{"formula": "Be3Hg2S2Se3", "sg": "R3m, No. 160", "xc": "PET-OMat-S (machine-learned potential)", "compression modulus [GPa]": 59}
{"formula": "Al3AsSb2", "sg": "P3m1, No. 156", "xc": "PBE0", "calculated energy band gap [eV]": 1.66}
{"formula": "CoGe2Ni3Si2", "sg": "Pm, No. 6", "case": "+2.25% biaxial strain in the (001) plane", "xc": "PBEsol", "average volume per atom [Å³/atom]": 12.6}
{"formula": "AgCuF4Na", "sg": "Pc, No. 7", "case": "+6.75% shear strain between [010] and [001]", "xc": "LDA", "remark": "doubtful", "total magnetic moment per atom [Bohr magnetons per atom]": 0.14}